Computed values

1. amorphous InGaZnO4, O atom (bonded to 2 In, 1 Ga and 1 Zn; to 1 In, 1 Ga and 1 Zn without the defect; 3.61 Å from the defect) at interstitial H (charge +1; as a hydroxyl; nearest metals Zn at 2.5 Å, Zn at 2.5 Å, In at 2.6 Å, In at 2.8 Å and In at 3.1 Å): r²SCAN (remark: such values missed their lab check; a learned potential made the glass; includes a lasting rearrangement of the glass) quadrupole coupling C_Q of ¹⁷O 2.65 MHz, field-gradient asymmetry η 0.71